Computed values

compound	case	theory	remark	result
P-3m1 Pt2Al3(01-12) with one adsorbed H atom per cell	151 Å² surface cell	LAK + Boltzmann transport	the same calculation in r2SCAN missed its lab check on pure metals	diffuseness 1 - p of electron scattering (share of drift momentum lost, 0 if specular) 0.574; added resistivity times thickness per surface of a thick film (averaged over current directions) 16.73 μΩ cm nm; added resistivity times thickness per surface of a thick film (current along [2-1-10]) 4.56 μΩ cm nm; added resistivity times thickness per surface of a thick film (current along [01-1-1]) 29.01 μΩ cm nm; diffuse-scattering cross-section per defect 7.5 Å²; rise in resistivity times thickness over the clean surface's, scaled to one defect per nm² 2.20 μΩ cm nm
isolated neutral P–P diatomic system	lowest-energy electronic solution found, head-on encounter, energy as ECM	scalar-relativistic Hartree-Fock	not checked against measurements	distance of closest approach (at 1000 eV) 0.4182 Å; distance of closest approach (at 3000 eV) 0.2515 Å